Computed values

Cd2ZnS3 in C2 was studied in PBEsol, where its avg. distance from S to its 4 NNs equals 2.456 Å.